Calculated properties

r2SCAN on r2SCAN+rVV10 geometries gives a surface W atom (bonded to 10 W, and to O of the adsorbate; 0.1 Å above the adsorbate-free surface's top heavy atom; one of 2 alike) beside intact adsorbed butanal on adsorbate-free W (110) facet (surface coverage 0.88 nm⁻²) a Bader atomic charge q(W) in the electronic ground state of 0.20 e, a Bader charge of W with the core hole (hole charge included) of -0.35 e and a range of initial-state W 4f7/2 core-level shifts among like atoms (max − min) of 0.08 eV.